Simulation summary

At the r2SCAN level, Na5RhSb2 (Ibam) shows a mass density of 4.02 g/cm3, an E_hull (compound itself excluded from the hull) of 197 meV atom⁻¹, a cohesive energy of 2.32 eV per atom and a DOS at the Fermi level of 0.46 per eV per atom. At the r2SCAN level, BaGeN2 (Cmce) shows a volume of 17 Å^3/atom. At the r2SCAN level, Cs2ZnSnTe4 (I-42m) shows a mass density of 5.09 g/cm3, an E_hull (compound itself excluded from the hull) of 10 meV atom⁻¹ and a cohesive energy of 2.69 eV per atom. At the r2SCAN level, Ba2BiOsO6 (R-3) shows a mass density of 8.31 g/cm3, an E_hull (compound itself excluded from the hull) of -10 meV atom⁻¹ and a cohesive energy of 5.20 eV per atom.